{"formula": "As4Ca3Ni4", "sg": "Immm, orthorhombic", "xc": "DFT-r2SCAN", "mean imaginary relative permittivity ε″ due to interband transitions in the 800–2500 nm range": 17.4, "spectrally averaged (700–1350 nm) volume-normalised absorption of a small nanosphere in water [μm² per μm³]": 8.2, "spectrally averaged (400–700 nm) volume-normalised absorption of a small nanosphere in water [μm² per μm³]": 14.2}
{"formula": "In4MgNi", "sg": "Cmcm, orthorhombic", "xc": "r²SCAN+rVV10, for the best-conducting or the mean polarisation", "lowest plasmon excitation energy (polarization-averaged or polarized along the best-conducting direction) [eV]": 12.05}
{"formula": "CoCu2O5Si", "sg": "C2/c, monoclinic", "xc": "r²SCAN+U", "ΔE_f [eV atom⁻¹]": -1.46}
{"formula": "Na5O5U", "sg": "C2/m, monoclinic", "xc": "DFT-r2SCAN", "shear elastic modulus [GPa]": 41, "modulus of elasticity [GPa]": 103}
{"formula": "CaPb3Te4", "sg": "R-3m", "xc": "DFT-HSE06", "computed minimum direct band gap [eV]": 1.44}
{"formula": "Rh5Y4Zr", "sg": "P4/mmm, tetragonal", "xc": "DFT-r2SCAN", "λ × mean-squared phonon energy from r2SCAN (SOC correction included, if any) [meV²]": 41, "ω_ln [meV]": 11.2}
{"formula": "MgO4PtZn", "sg": "Imma, orthorhombic", "xc": "Boltzmann equation in r²SCAN", "fractional contribution of intermode tunnelling to κ_ph at T = 300 K from the phonon Boltzmann equation in r2SCAN [%]": 1.00, "maximum-to-minimum directional phonon thermal conductivity ratio at 300 K from the r²SCAN functional": 1.83, "κ_lat along the lowest-conductivity axis (T = 300 K, r²SCAN) [W/m·K]": 26.78, "mean relative phonon linewidth at 300 K (r2SCAN) [%]": 0.8, "orientation-averaged phonon thermal conductivity at 300 K from r²SCAN Boltzmann transport calculations [W/m·K]": 34.90}
{"formula": "MoPd2", "sg": "Immm, orthorhombic", "xc": "r²SCAN+rVV10", "magnetic moment per atom [μ_B/atom]": 0.00}
{"formula": "Na2CaP4O12", "sg": "P4/nbm", "xc": "DFT-r2SCAN", "bulk modulus K [GPa]": 69}
{"formula": "Sc2YZn", "sg": "Pnma, orthorhombic", "case": "gap: HSE06, wavelength: 365, period: 100, width: 30, height: 150", "xc": "Meep, on r²SCAN", "365 nm extinction ratio as a wire-grid polarizer [dB]": 19.5, "pass-axis transmittance of the wire grid at 365 nm [%]": 63}
{"formula": "Pd4Si2Sr", "sg": "P4_2/mnm, tetragonal", "xc": "DFT-r2SCAN", "ρ [g cm⁻³]": 7.96, "energy relative to the most stable decomposition products [meV/atom]": 45, "E_coh [eV atom⁻¹]": 4.64, "D(E_F) [per eV per atom]": 0.52}
{"formula": "monoclinic N2O4", "xc": "the Bethe-Salpeter equation for an X-ray absorption spectrum (on r²SCAN's bands)", "remark": "at one of O's 2 sites", "BSE absorption cross-section at the first O K-edge peak [Mb]": 3.42}